First-principles data

formula & system & functional & remark & line energy of a shear domain wall in the Frenkel-Kontorova model [eV/nm] & tensile domain wall energy γ$_{DW}$ from the Frenkel-Kontorova model [eV/nm] & Frenkel–Kontorova width of a tensile-type domain wall [nm] \\
\hline
parallel-stacked MoSi$_2$N$_4$ bilayer on the sliding path from AbBcBbA BcCaCcB to AbBcBbA CaAbAaC stacking & biaxial strain ε = +2%, site order: bottom to top, uppercase = anion & r2SCAN+rVV10 & not checked against measurements & 1.704 & 2.785 & 10.90 \\
a parallel bilayer of GaS sliding from AbbA BccB to AbbA CaaC stacking & at -2% biaxial strain, sites lettered from the bottom, anions in capitals & rev-vdW-DF2 & not checked against measurements & 0.681 & 1.120 & 7.54 \\
bilayer of BiTeI (Te-Bi-I from the bottom) on BiTeI (I-Bi-Te from the bottom) sliding from AcB CaB to AcB AbC stacking & bottom-up stacking notation, uppercase anions & optB86b-vdW & not checked against measurements; sensitive to the choice of valence shells & 0.587 & 0.982 & 3.88 \\
antiparallel CdI$_2$-type ZnI$_2$ bilayer, sliding path from AbC AcB stacking to AbC BaC stacking & bottom-up stacking notation, uppercase anions & rev-vdW-DF2 & not checked against measurements; sensitive to the choice of valence shells & 0.405 & 0.751 & 5.19 \\
parallel bilayer of boron phosphide sliding from Ab Bc to Ab Ca stacking & bottom-up stacking notation, uppercase anions & r2SCAN+rVV10 & not checked against measurements & 0.697 & 1.144 & 9.41 \\
bilayer of H-MoSeTe (Se-Mo-Te from the bottom) on H-MoSeTe (Te-Mo-Se from the bottom) sliding from AbA BcB to AbA CaC stacking & bottom-up stacking notation, uppercase anions & rev-vdW-DF2 & not checked against measurements; sensitive to the choice of valence shells & 0.946 & 1.506 & 5.44 \\
bilayer of H-WSTe (S-W-Te from the bottom) on H-WSTe (Te-W-S from the bottom) sliding from AbA BcB to AbA CaC stacking & bottom-up stacking notation, uppercase anions & optB86b-vdW & not checked against measurements; sensitive to the choice of valence shells & 0.984 & 1.527 & 6.19 \\